Computed values

At the PBEsol on rescaled r2SCAN geometries level, an isolated [0001] wire in vacuum, 1.33 nm in diameter, of WC (space group P-6m2) (38 atoms per unit cell, composition W19C19) (remark: partly reconstructed from the ideal cut; functionals differ widely on its moments) shows a g(E_F), electronic density of states per atom at the Fermi level of 0.382 states/(eV atom).